crystal; symmetry; system; theory; remark; result
single gas-phase pair of neutral Mo and Cs atoms; -; lowest electronic state found, head-on collision, by centre-of-mass energy; scalar-relativistic r2SCAN; not checked against measurements; "distance of closest approach at 1000 eV 0.714 Å; distance of closest approach at 3000 eV 0.512 Å"
a-SiO2 with an OH site density of 4.1 sites/nm²; -; "reaction [C5H13O2Si]* + Mo(cht)(CO)3 → [C5H13O2Si]Mo(cht)(CO)2* + CO (Mo(cht)(CO)3 = tricarbonyl(cycloheptatriene)molybdenum) at a full inhibitor layer of trimethoxy(propyl)silane (bound by Si(nPr)(OMe)3 + H* → SiC5H13O2* + CH4O; 2.8 per nm²), less one molecule per cell,, 1.45 nm² cell, gas at 10 Pa"; transition-state theory on optB88-vdW//r2SCAN+rVV10; "not checked against measurements; from a constrained structure, not a true saddle; one patch of a glass that a learned potential made; the constraint may raise the top; the slab has a lower form; with estimated vibrations"; log10 of the rate constant from the adsorbed state in s⁻¹ at 250 °C -8.0
InGaZnO4 (amorphous, 6.9 surface OH per nm²); -; "surface O atom (bonded to H and 2 Zn; accepting an H bond from O, donating an H bond to S; 0.7 Å below the adsorbate-free surface's top heavy atom) beside reacted H2S (split into SH (on Zn) and H (on O)), coverage 0.86 per nm²"; r2SCAN on r2SCAN+rVV10 geometries; "one small patch, and a learned potential made the glass; the surface is metastable, as it has a lower form; other products may be lower"; "Bader charge on O in the ground state -1.34 e; final-state Bader charge of O, including the core-hole charge -0.86 e"
Sb on free-standing graphene with an O_4 divacancy (O substituting rim carbons); -; where it lands; r2SCAN+rVV10; this method missed its lab check; magnitude of z relative to the sheet midplane 3.18 Å
alpha-Al2O3; R-3c; interstitial Co, net spin 2 μB at charge +1 and 1 μB at charge 0; HISS + one-dimensional multiphonon theory with HSE06 coupling; "one charge is never the lowest (negative U); a lower electronic state was found; other routes probably dominate; such values missed their lab check badly, and real capture can be far faster"; direct MPE electron capture cross section at 300 K (initial charge +1) 4.3e-21 cm²
single gas-phase pair of neutral He and Lu atoms; -; lowest electronic state found, relative to the separate atoms; scalar-relativistic MP2; not checked against measurements; "interatomic potential at 0.8 Å 51.23 eV; interatomic potential at 0.9 Å 33.64 eV; interatomic potential at 1 Å 22.51 eV; interatomic potential at 1.1 Å 15.15 eV; interatomic potential at 1.2 Å 10.21 eV; interatomic potential at 1.3 Å 6.896 eV"
the reaction H2* + F* → HF* + H* on Ir(111) precovered with 7.8 F per nm²; -; 1.03 nm² cell; optB88-vdW//rev-vdW-DF2; "the same calculation in rev-vdW-DF2 missed its lab check on clean surfaces' barriers; it binds differently on the clean surface; the clean surface's value is doubtful"; difference in gas-referenced transition-state energy between the covered and clean surfaces (covered − clean) -0.31 eV
B2* dissociation into 2 B* on the Si-terminated (112) surface of tetragonal WSi2; -; -; harmonic transition-state theory on optB88-vdW//rev-vdW-DF2; "the same calculation in rev-vdW-DF2 missed its lab check on barriers; an adsorbed atom has sunk below the surface; the surface itself rearranges; the barrier may be too low, as DFT didn't follow the whole path"; lg(k_rev/s⁻¹) at 300 °C, site-normalised, unit coverages 1.5